Simulation summary

According to r²SCAN, SrTh2H6 in P4/nmm has a density ρ of 7.31 g/cm3, a decomposition energy ΔE<sub>d</sub> (compound minus competing phases) of 25 meV per atom, an atomisation energy per atom of 3.65 eV atom⁻¹ and a density of states at the Fermi level of 0.31 per eV per atom.
At the r²SCAN level, triclinic TmPtScO<sub>5</sub> in P1, triclinic shows a heat of formation of -2.71 eV atom⁻¹.
At the r²SCAN level, Th2Mn3Co in P63/mmc shows a V/N of 18.9 Å^3/atom.
At the r²SCAN level, VAu2N in Pm shows a V/N of 13.1 Å^3/atom.
According to r²SCAN, HfWN3 in Pnma has a shear modulus G of 169.8 GPa and an E-modulus of 433 GPa.
At the PBEsol+DMFT at 600 K with a fixed double counting level, tetragonal Co<sub>3</sub>Ni in I4/mmm, tetragonal shows a DMFT magnetic-ion character of the band-edge states (lesser of the two edge values, 0 if there is no gap or a broad band defines it) of 0.00 %.
At the r²SCAN level, hexagonal FeNi<sub>3</sub> in P6<sub>3</sub>/mmc, hexagonal shows a density ρ of 8.89 g/cm3, a decomposition energy ΔE<sub>d</sub> (compound minus competing phases) of 21 meV per atom, an atomisation energy per atom of 4.76 eV atom⁻¹ and a density of states at the Fermi level of 0.65 per eV per atom.
At the r²SCAN level, a (001)-oriented RuCa2SbO7 surface in Imma shows an E<sub>surf</sub> of 1.41 J m⁻².
According to r²SCAN, an orthorhombic Ti<sub>3</sub>NbFe<sub>6</sub>Sb<sub>4</sub>(001) slab in Cmm2, orthorhombic has an E<sub>surf</sub> of 1.56 J m⁻².
At the r2SCAN+DMFT at 600 K with a fixed double counting level, trigonal FeNi<sub>2</sub>Al<sub>3</sub> in P-3m1, trigonal (double counting: fixed, kelvin: 600) shows a DMFT magnetic-ion character of the band-edge states (lesser of the two edge values, 0 if there is no gap or a broad band defines it) of 0.00 %.
At the r2SCAN+U level, monoclinic Ni<sub>3</sub>VO<sub>4</sub>(AsO<sub>4</sub>) in C2/m, monoclinic shows a magnetic moment of 0.00 μB/atom.
According to r²SCAN, the (101) surface of PbInTiS4 in Pnma has an E<sub>surf</sub> of 0.37 J m⁻².